Simulation summary

At the r2SCAN + SOC level, Ag2MnAlTe4 [I-4] shows a magnetocrystalline anisotropy constant of -0.62 MJ/m³, a magnetocrystalline anisotropy energy of -0.94 meV per magnetic atom and a spin magnetisation of 0.19 T.